When the (V_Ga + V_As) complex in zinc-blende gallium monoarsenide (charge +1, spin 1/2, about Cs symmetry, nucleus: As with 3 Ga at 2.41 to 2.44 Å, 3.63 Å from the atom with the most spin, mean of 2 alike) is calculated with DD-PBE0 on HSE06 geometries (remark: sensitive to the k-mesh; the isotropic part lacks core polarization), the isotropic part of the ⁷⁵As hyperfine interaction is 109 MHz and the ⁷⁵As dipolar hyperfine coupling A_dip (A∥ = A_iso + 2A_dip) is 17.6 MHz.